First-principles data

| formula | space group | case | functional | remark | result | observed |
|---|---|---|---|---|---|---|
| Li2Tl2STe3 | C2 | +0.5% biaxial strain in the (001) plane | MACE-MPA-0 (machine-learned potential) | - | energy relative to the unstrained cell 0.163 meV/atom; mean in-plane stress, positive in tension 0.166 GPa | - |
| Cu3BiSe4 | P-43m | - | PBEsol | - | lowest optical phonon at the zone centre (negative if imaginary) 40.81 cm⁻¹ | - |
| Ag5Pd | P-62m | - | r2SCAN | without LO-TO splitting | top optical phonon 173 cm⁻¹ | - |
| trigonal ordered Hg0.5Zn0.5Se | P3m1, no. 156 | - | HSE06 | - | calculated band gap 0.61 eV | - |
| L12 FePd3 | - | under an applied pressure of 7.5 GPa | r2SCAN | without LO-TO splitting | top optical phonon 238 cm⁻¹ | - |
| ZnGa2ZrN4 | I-4 | - | r2SCAN | - | mean electron mass 0.40 electron masses | - |
| monoclinic CaAg2SiSTe3 | Cm, no. 8 | - | r2SCAN+D3(BJ)-ATM | - | energy of formation -0.61 eV per atom | - |
| ScCo2Sn | Fm-3m | +1.5% biaxial strain in the (001) plane | PBEsol | - | net moment 0.26 μB per atom | unstrained ScCo2Sn (Fm-3m): saturation moment per atom 0.255 μB (at 4.2 or 5 K) |
| monoclinic MgCd2SeSTe | Cm, no. 8 | - | HSE06 | - | calculated smallest direct gap 1.937 eV | - |
| In5Sb3Te3 | Pmm2 | - | PET-OMat-S (machine-learned potential) | without LO-TO splitting | top optical phonon 175 cm⁻¹ | - |
| triclinic Na2ScInI4Br2 | P-1, no. 2 | - | AM05 | doubtful: it includes the strain energy of another functional's geometry | energy of formation -1.24 eV per atom | - |
| monoclinic MgCuAl4 | C2/m, no. 12 | constrained to the MgAgAl4 lattice | EAM (force field) | without LO-TO splitting | top optical phonon 320 cm⁻¹ | - |
| cubic CdLa3O | Pm-3m, no. 221 | - | r2SCAN+D3(BJ) | - | volume 25.8 Å³ per atom | - |
| tetragonal Y4SeO3F4 | I4mm, no. 107 | - | PBEsol | - | mean electron mass 0.45 electron masses | - |
| orthorhombic InGeGaSe3 | Fmm2, no. 42 | - | PBEsol | - | volume 22.3 Å³ per atom | - |
| beta-trigermanium tetranitride | P6_3/m, no. 176 | under an applied pressure of 5 GPa | r2SCANh | - | calculated band gap 3.86 eV | - |
| tetragonal NbMoPd | P4/nmm, no. 129 | ε_biax = +1% in the (001) plane | r2SCAN | - | lowest optical phonon at the zone centre (negative if imaginary) 100.3 cm⁻¹ | - |
| orthorhombic Ti3GaC | Cmcm, no. 63 | under uniaxial strain of -2.4% in the [001] direction | HSE06 | - | volume 13.7 Å³ per atom | - |
| SrCa4Bi2O2 | Pmm2 | - | mBEEF | - | mean electron mass 0.20 electron masses | - |
| monoclinic AlScO3 | P2_1/m, no. 11 | - | PBEsol | - | shear modulus (Hill average) 77.80 GPa; Young's modulus (Hill average) 197.8 GPa; Poisson's ratio (Hill average) 0.271; longitudinal speed of sound in a polycrystal 8.122 km/s; transverse speed of sound in a polycrystal 4.551 km/s | AlScO3 (perovskite, Pnma): shear modulus 140 GPa (isotropic aggregate), longitudinal speed of sound 10.08 km/s (isotropic aggregate), transverse speed of sound 5.72 km/s (isotropic aggregate value) |
| Al4P3As | Amm2 | - | PET-OMat-S (machine-learned potential) | - | elastic Debye temperature 488.8 K | - |
| Co5In | P-62m | - | PBEsol | - | lowest optical phonon at the zone centre (negative if imaginary) 129.6 cm⁻¹ | - |
| monoclinic AlNbO4 | C2/m | +2% biaxial strain in the (001) plane | AM05 | - | calculated band gap 3.55 eV | - |
| MgBeZn2Te4 | P3m1 | - | r2SCAN+D3(BJ)-ATM | doubtful | mean electron mass 0.18 electron masses | - |
| monoclinic CdAlSbO | Cm, no. 8 | - | PBEsol+D3(BJ) | - | density of states within about 0.4 eV of the Fermi level 0.168 states/eV per atom | - |
| monoclinic LiS8 | C2/m, no. 12 | - | LDA | - | volume 18.8 Å³ per atom | - |
| tetragonal NbW3 | P4/mmm, no. 123 | - | HSE06 | - | density of states within about 0.2 eV of the Fermi level 0.309 states/eV per atom; mean Fermi velocity 8.688 10⁵ m/s; shear modulus (Hill average) 129.6 GPa; Young's modulus (Hill average) 338.4 GPa; elastic constant C11 505.1 GPa; elastic constant C12 185.7 GPa | - |
| tetragonal KCuAl2Se4 | I-4, no. 82 | - | r2SCAN | - | energy of formation -0.89 eV per atom | - |
| orthorhombic ordered In0.5Ga0.5P0.75Sb0.25 | Cmm2, no. 35 | - | PET-OMAD-S (machine-learned potential) | without LO-TO splitting | top optical phonon 317 cm⁻¹ | - |
| orthorhombic Y3Zr | Pmm2, no. 25 | - | PBEsol | - | electron-phonon coupling constant λ 0.848; electrons' mean free path at 300 K 1.684 nm | - |
| hexagonal BaCdCO3F2 | P6_3/m, no. 176 | - | PBEsol | - | static permittivity 26.5 | - |
| MgTiPdIn | P4mm | - | PET-OMat-S (machine-learned potential) | - | bulk modulus 75 GPa | - |